First-principles data

orthorhombic AuAg [Pmma] | LDA | density of states within about 0.2 eV of the Fermi level 0.249 states/eV per atom | mean Fermi velocity 12.05 10⁵ m/s
tetragonal Bi2GaAu3 [I4/mmm] | HSE12s | density of states within about 0.2 eV of the Fermi level 0.381 states/eV per atom
orthorhombic TiZrBe4 [Immm], biaxially strained by +1% in the (001) plane, cell otherwise fixed | r2SCAN | density of states within about 0.2 eV of the Fermi level 0.522 states/eV per atom | energy relative to the unstrained cell 2.395 meV/atom | mean in-plane stress, positive in tension 2.939 GPa
orthorhombic PtAl3Mo2W2 [Cmm2] | HSE06 | density of states within about 0.2 eV of the Fermi level 0.418 states/eV per atom
orthorhombic AuNb [Cmme] | LDA | density of states within about 0.2 eV of the Fermi level 0.591 states/eV per atom | mean Fermi velocity 5.497 10⁵ m/s
Ti3Ir2Pt [P4/mmm], +2.4% biaxial strain in the (001) plane, other dimensions held | PBEsol | density of states within about 0.2 eV of the Fermi level 1.092 states/eV per atom | energy relative to the unstrained cell 26.66 meV/atom | mean in-plane stress, positive in tension 11.07 GPa
Zr2SSeTe2 [P3m1], on the lattice of Mo2SSeTe2 | r2SCAN+SOC | density of states within about 0.2 eV of the Fermi level 0.792 states/eV per atom
AgPt5 [P4/mmm], on the lattice of AgAl5 | HSE06 | density of states within about 0.2 eV of the Fermi level 0.744 states/eV per atom
NaCl-type indium(II) selenide | LDA | density of states within about 0.2 eV of the Fermi level 0.466 states/eV per atom | mean Fermi velocity 9.114 10⁵ m/s
tetragonal GaZnTiTa [I-4m2] | LDA | density of states within about 0.2 eV of the Fermi level 0.553 states/eV per atom | mean Fermi velocity 4.323 10⁵ m/s
Ti4GeC2S [P-6m2], on the lattice of Hf4GeC2S | HSE06 | density of states within about 0.2 eV of the Fermi level 0.404 states/eV per atom
tetragonal Al2PtW [P4/mmm] | mTASK | density of states within about 0.2 eV of the Fermi level 0.388 states/eV per atom | mean Fermi velocity 7.757 10⁵ m/s
tetragonal CuRhZrSi2 [I-4m2] | HSE12 | density of states within about 0.2 eV of the Fermi level 0.295 states/eV per atom
hexagonal Zr2As [P-62m] | LAK | density of states within about 0.2 eV of the Fermi level 0.795 states/eV per atom
tetragonal CdAgSbO4 [I-4], cell parameters taken from AgZnSbO4 | PBEsol+D3(BJ) | density of states within about 0.2 eV of the Fermi level 0.309 states/eV per atom
hexagonal PuCl3 (plutonium(III) chloride) [P63/m], biaxially strained by +4.5% in the (0001) plane, cell otherwise fixed | PBEsol (remark: doubtful) | density of states within about 0.2 eV of the Fermi level 2.306 states/eV per atom | spin polarisation near the Fermi level 100 %